Q: What does DFT (PBE) give for V substituting for W (site 1 of 3) in W2Se3Te in Cm (1 in 8) (remark: doubtful: it includes the strain energy of another functional's geometry)?
A: The substitution energy is -0.42 eV.

Task: estimate the PBE+D3(BJ) result for Si substituting for Ge (site 6 of 6) in Ge3C in P3m1 (1 in 24).
Answer: substitution energy -0.14 eV

Q: What does MACE-MPA-0+D3(BJ) (machine-learned potential) give for the I<sub>Te</sub> defect (site 1 of 6) in Bi1 Sb5 Te6 in P3m1, trigonal (substitution level 1/18)?
A: The substitution energy is -0.46 eV.

Q: What does DFT (PBEsol) give for the Cl<sub>N</sub> defect (next to 4 Ta and 2 W) in N2 Ta1 W1 in Pmm2, orthorhombic (substitution level 1/16)?
A: The substitution energy is 5.94 eV.

Q: What does PBE+D3 give for the O<sub>N</sub> defect (site 2 of 2) in β-Si<sub>3</sub>N<sub>4</sub> (substitution level 1/16) (remark: doubtful: it includes the strain energy of another functional's geometry)?
A: The substitution energy is 1.08 eV.

Q: What does DFT (PBEsol) give for the S<sub>Sb</sub> defect in Na9 P1 Sb2 in C2/m, monoclinic (substitution level 1/4)?
A: The substitution energy is -0.39 eV.

Task: estimate the PET-OMat-S (machine-learned potential) result for the Cu<sub>Ag</sub> defect (site 4 of 4) in Ag6 Al1 Sn1 in Pmm2, orthorhombic (substitution level 1/24).
Answer: substitution energy 0.18 eV

Task: estimate the MACE-MPA-0 (machine-learned potential) result for the Sn<sub>V</sub> defect in Hf2 N4 Ti1 V1 in P2/m, monoclinic (substitution level 1/4).
Answer: substitution energy 4.77 eV

Task: estimate the PET-OMat-S (machine-learned potential) result for Sb substituting for Mo in WMoSe4 in P-6m2 (1 in 4) (remark: doubtful: it includes the strain energy of another functional's geometry).
Answer: substitution energy 4.54 eV

Task: estimate the PET-OMat-S (machine-learned potential) result for the Sn<sub>Si</sub> defect (site 1 of 2) in 6R-CaSi<sub>2</sub> (substitution level 1/16).
Answer: substitution energy 0.50 eV

Q: What does DFT (r2SCAN) give for the Cl<sub>Te</sub> defect in a sheet of Bi1 Sb1 Se2 Te1 (substitution level 1/7)?
A: The substitution energy is -0.79 eV.

Q: What does DFT (r2SCAN) give for the Ni<sub>Hf</sub> defect in Hf1 O6 Pb1 Sr1 Ti1 in Pmm2, orthorhombic (substitution level 1/4)?
A: The substitution energy is 9.30 eV.

Task: estimate the SevenNet-l3i5 (machine-learned potential) result for Na substituting for Zr in ZrTa4C5 in R-3m (1 in 4).
Answer: substitution energy 4.59 eV

Task: estimate the DFT (PBE) result for the O<sub>N</sub> defect in C1 N1 Ta2 in Pmma, orthorhombic (substitution level 1/8) (remark: doubtful: it includes the strain energy of another functional's geometry).
Answer: substitution energy -1.16 eV

Q: What does AM05 give for Zn substituting for Li in LiCaP in P31m (1 in 9) (remark: doubtful: it includes the strain energy of another functional's geometry)?
A: The substitution energy is 1.64 eV.

Q: What does PBE+D3(BJ) give for the In<sub>Ta</sub> defect in Mo1 S3 Ta1 Te1 in P3m1, trigonal (substitution level 1/4)?
A: The substitution energy is 3.84 eV.

Task: estimate the PET-OMat-S (machine-learned potential) result for Si substituting for As (site 4 of 5) in InGa5PAs5 in P3m1 (1 in 15).
Answer: substitution energy 1.07 eV

Task: estimate the DFT (PBE) result for W substituting for Nb in K2SbNbO6 in P4/mmm (1 in 4) (remark: doubtful: it includes the strain energy of another functional's geometry).
Answer: substitution energy 1.52 eV

Task: estimate the DFT (PBE) result for the In<sub>Ge</sub> defect (site 2 of 6) in Ge3 Si1 in P3m1, trigonal (substitution level 1/24).
Answer: substitution energy 0.84 eV

Q: What does SCAN give for the Sn<sub>Sb</sub> defect (next to 4 Al) in Al3 As1 Ga1 P1 Sb2 in Pm, monoclinic (substitution level 1/8) (remark: doubtful: it includes the strain energy of another functional's geometry)?
A: The substitution energy is 1.22 eV.

Q: What does DFT (PBEsol) give for the Cd<sub>Ca</sub> defect in Ca2 H4 Ni1 in Cmmm, orthorhombic (substitution level 1/8)?
A: The substitution energy is 1.41 eV.

Task: estimate the PET-OMat-S (machine-learned potential) result for the Si<sub>Ge</sub> defect in Ge1 Mg2 O6 Ti1 in R3, rhombohedral (substitution level 1/4).
Answer: substitution energy -2.78 eV

Q: What does DFT (PBE) give for Bi substituting for Sn in SnGeSi8 in R3m (1 in 4)?
A: The substitution energy is 1.04 eV.

Task: estimate the SevenNet-0 (machine-learned potential) result for the Hf<sub>Y</sub> defect in Ru2 Si2 Y1 in I4/mmm, tetragonal (substitution level 1/5).
Answer: substitution energy 0.77 eV